When boron nitride in P-6m2, No. 187 is calculated with DFT-LDA (remark: doubtful), the hole effective mass mh* harmonically averaged over directions is 0.874 m_e.

When Ba₂TiVS₆ in P-3m1, No. 164 (+1% biaxial strain in the (0001) plane) is calculated with r²SCAN, the largest on-site spin moment is 0.559 μ_B.

When Pb3HfSnO7 in I4mm is calculated with MACE-MPA-0 (machine-learned potential), the volume per atom is 15.3 Å³/atom.

When TiSi₄C₅ in R3m, No. 160 (-1% biaxial strain in the (0001) plane) is calculated with GGA-PBE, the hole effective mass mh* harmonically averaged over directions is 0.818 m_e.

Experimentally, unstrained YTaO4 (phase not stated) has a density of 7.5 g/cm³ (Nb-activated phosphor). When yttrium tantalate in C2/m, No. 12 (-3% uniaxial strain along [100]) is calculated with GGA-PBE, the cell parameter a is 13.17 angstrom, the b-axis lattice constant is 4.029 angstrom, the unit cell dimension c is 7.233 angstrom, the calculated density is 6.016 g/cc, the average nearest-neighbor distance ⟨dNN⟩ is 1.978 angstrom and the minimum first-shell distance around Ta is 1.847 angstrom.

We ran LDA+U on a freestanding sheet of manganese(II) iodide (remark: without LO-TO splitting) and found that its maximum zone-center phonon frequency (no LO-TO splitting) is 206 cm⁻¹.

We ran GGA-PBE on CdZnGa₄O₈ in F-43m, No. 216 and found that its calculated density is 6.068 g/cc, its average nearest-neighbor distance ⟨dNN⟩ is 2.032 angstrom, its cell parameter a is 8.618 angstrom and its avg. NN distance at the Ga site (6 neighbors) is 2.034 angstrom.

When CuAlCr₄S₈ in F-43m, No. 216 (+0.75% biaxial strain in the (001) plane) is calculated with PBE0, the net magnetization is 0.86 μB/atom.

When MnFeNi₂ in C2/m, No. 12 (-1% uniaxial strain along [100]) is calculated with GGA-PBE (remark: not the ground state), the average DOS within approximately ±0.2 eV of the Fermi level is 1.525 states/eV per atom, the mean carrier speed at the Fermi energy is 2.159 10⁵ m/s, the degree of spin polarisation around EF is 7.09 %, the largest on-site spin moment is 2.128 μ_B, the E_strain is 1.235 meV atom⁻¹ and the stress along the uniaxial loading direction (positive for tension) is -3.169 GPa.

We ran revPBE on NaVO₂ in C2/m, No. 12 and found that its calculated E_gap is 0.00 eV.

We ran optB88-vdW on tungsten diphosphide in C2/m, No. 12 and found that its average DOS within approximately ±0.2 eV of the Fermi level is 0.272 states/eV per atom.

We ran GGA-PBEsol on ZrMoCS in P-6m2, No. 187 (+1% biaxial strain in the (0001) plane, other dimensions held) and found that its average nearest-neighbor distance ⟨dNN⟩ is 2.335 angstrom, its minimum first-shell distance around C is 2.155 angstrom and its longest C bond length in the first coordination shell is 2.316 angstrom.

We ran GGA-PBEsol on Sn₅Si in P-3m1, No. 164 and found that its calculated E_gap is 0.00 eV.

We ran GGA-PBEsol on hcp cobalt (remark: without LO-TO splitting) and found that its maximum zone-center phonon frequency (no LO-TO splitting) is 266 cm⁻¹.

We ran GGA-PBEsol on Sn₂GeSe₃ in P-3m1, No. 164 (-0.75% biaxial strain in the (0001) plane) and found that its calculated E_gap is 0.00 eV.

We ran r²SCAN+D3(BJ) on La₃Mg in Pm-3m, No. 221 and found that its mean carrier speed at the Fermi energy is 3.947 10⁵ m/s.

We ran PET-MAD-S 1.6 (machine-learned potential) on CdHgTe₂ in P-4m2, No. 115 and found that its bulk elastic modulus is 38 GPa.

We ran GGA-PBEsol on In2AlN3 in Cmc21 (+0.75% biaxial strain in the (100) plane) and found that its average electron effective mass is 0.10 m_e.

When RbAlF4 in P4/mbm is calculated with GGA-PBE, the calculated E_gap is 6.88 eV.

When Hg6S5Se in P3m1 is calculated with PET-MAD-S 1.6 (machine-learned potential) (remark: without LO-TO splitting), the maximum zone-center phonon frequency (no LO-TO splitting) is 274 cm⁻¹.

We ran DFT-LDA on CoNi₇Ge₄Si₄ in Pm, No. 6 and found that its average DOS within approximately ±0.4 eV of the Fermi level is 0.314 states/eV per atom.

We ran GGA-PBEsol on RhCo₃ in P-6m2, No. 187 and found that its volume per atom is 11.3 Å³/atom.

When SnSi₂Ge₃ in Cm, No. 8 (Cm order with 50% unlike pairs) is calculated with DFT-LDA, the calculated E_gap is 0.32 eV.

When MnFeCo₄Ni₂ in P3m1, No. 156 (-1% biaxial strain in the (0001) plane) is calculated with GGA-PBEsol, the volume per atom is 10.2 Å³/atom.